Calculated properties

compound; symmetry; system; method; density of states within about 0.2 eV of the Fermi level [states/eV per atom]
Mg₄IrPdIn₂; P6̄m2; (112̄0) surface, 11.5 Å film; DFT (PBEsol); 0.572